Calculated properties

[r²SCAN+rVV10] triclinic Au₂ZrOSe₄ [No. 1]: calculated band gap = 0.1 eV
[r2SCAN] orthorhombic intermetallic Cr₃Pd [No. 65]: calculated band gap = 0.0 eV